DFT results

formula	space group	method	bulk modulus [GPa]
Al6Sb4O15	#143	DFT-r2SCAN	42